Zn4MgTe5 (space group I-4) was studied in r2SCAN+rVV10, where its calculated Kane parameter E_p for the transition across the lowest direct bandgap equals 14.30 eV. Zn8Te7Se (space group F-43m) was studied in r2SCAN, where its calculated Kane parameter E_p for the transition across the lowest direct bandgap equals 5.11 eV. Within r2SCAN, CaHg(CO3)2 (space group R-3) is found to have a calculated Kane parameter E_p for the transition across the lowest direct bandgap of 0.05 eV. Ni2CdTeO6 (space group R3) (gap: HSE06, wavelength: 589, thickness: 500) was studied in r2SCAN+U, where its calculated Kane parameter E_p for the transition across the lowest direct bandgap equals 0.30 eV.